crystal; symmetry; system; functional; calculated bandgap [eV]
wolframite-type ScTaO4; -; -; HSE06; 5.75
NO2; Im-3; -; HSE06+D3; 4.61
Na2PbGeSe4; Cm; +1.5% biaxial strain in the (010) plane; PBEsol; 1.17
PdNiSn4; P4/mmm; on the lattice of PdAuSn4; PBEsol; 0.00